The etch step (*O)3Si(OH) + H2O(g) → (*O)2Si(OH)2 + *OH (H2O breaking the Si-O back bond) on amorphous SiO2 surface with 4.1 OH nm⁻² (one Si at the site coordinated before the step to O at 1.59, 1.61, 1.64 and 1.65 Å, 1.45 nm² simulation cell) was studied in ωB97M-V//r²SCAN+rVV10 with a CCSD(T) cluster correction (remark: r2SCAN+rVV10 missed its lab check on barriers; a higher saddle may lie on the way; one patch of a glass that a learned potential made; one site of one small amorphous model; the surface is metastable, as it has a lower form), where its reaction barrier with respect to the adsorbed reactant equals 1.73 eV, its apparent activation barrier relative to the separated reactants equals 1.07 eV and its activation barrier in the reverse direction equals 2.13 eV.
The reaction GeCl4(g) → GeCl3* + Cl* (dissociative adsorption) at two neighbouring top atoms (bare Si and bare Si) on Si(111) with H termination away from the reaction site (1.15 nm² supercell) was studied in RPBE//r²SCAN+rVV10 (remark: r2SCAN+rVV10 missed its lab check on barriers), where its activation energy with respect to the adsorbed reactant equals -0.01 eV, its relative energy of the transition state (zero = separated reactants) equals 0.21 eV, its ΔE‡_rev equals 2.49 eV and its max(E_j − E_i) over all states i and later states j of the reaction path equals 0.22 eV.